formula & space group & system & functional & shortest Ir–N bond length, q = -1 [angstrom] & off-center distance of the Ir dopant, charge state -1 [angstrom] & shortest Ir–N bond length, q = -2 [angstrom] & off-center distance of the Ir dopant, charge state -2 [angstrom] & shortest Ir–N bond length, q = -3 [angstrom] & off-center distance of the Ir dopant, charge state -3 [angstrom] \\
\hline
Al$_{7}$InN$_{8}$ & Cm, #8 & iridium on the aluminum site ($\mathrm{Ir_{Al}}$), atomically ordered alloy, substitution at the 4b Wyckoff site, 4 neighbouring N atoms, average site–N distance 1.90 Å & DD-RSH-CAM & 2.14 & 0.10 & 1.97 & 0.62 & 2.00 & 0.63 \\